Simulation summary

HSE06 hybrid DFT predicts that BaSr3Te4 (space group #221) has an electronic permittivity of 5.32, a refractive index of 2.31, a birefringence of 0.000, a reflectance below the gap of 0.156 and an electronic polarisability of 43.6 Å³ per formula unit.

HSE06 hybrid DFT predicts that ZnAlON (space group #29) has an electronic permittivity of 3.91, a refractive index of 1.98, a birefringence of 0.021, a reflectance below the gap of 0.108 and an electronic polarisability of 5.18 Å³ per formula unit.

r2SCAN+U and HSE06 gives MoF3 (space group #167) an electronic permittivity of 2.66, an ionic permittivity of 2.19, a refractive index of 1.63, a birefringence of 0.044, a reflectance below the gap of 0.058 and an electronic polarisability of 4.83 Å³ per formula unit.

HSE06 hybrid DFT predicts that Ca2Nb2O7 (space group #2) has an electronic permittivity of 3.31, a refractive index of 1.82, a birefringence of 0.108, a reflectance below the gap of 0.085 and an electronic polarisability of 16.9 Å³ per formula unit. When Ca2Nb2O7 (P21) is measured, the refractive index is 1.97 (single crystal, least principal value).

r2SCAN meta-GGA gives OsPS (space group #14) an electronic permittivity of 15.1, an ionic permittivity of 5.81, a refractive index of 3.89, a birefringence of 0.151, a reflectance below the gap of 0.349 and an electronic polarisability of 8.97 Å³ per formula unit.

HSE06 hybrid DFT gives AgCrSe2 (space group R3m) an electronic permittivity of 11.4, a refractive index of 3.38, a birefringence of 0.273, a reflectance below the gap of 0.295 and an electronic polarisability of 14.8 Å³ per formula unit.

r2SCAN+U+rVV10 and HSE06 gives NiMn5O12 (space group #12) an electronic permittivity of 6.84, an ionic permittivity of 6.95, a refractive index of 2.62, a birefringence of 1.203, a reflectance below the gap of 0.200 and an electronic polarisability of 29.3 Å³ per formula unit.

HSE06 hybrid DFT gives SrZnTeO5 (space group #15) an electronic permittivity of 3.40, a refractive index of 1.84, a birefringence of 0.045, a reflectance below the gap of 0.088 and an electronic polarisability of 11.5 Å³ per formula unit.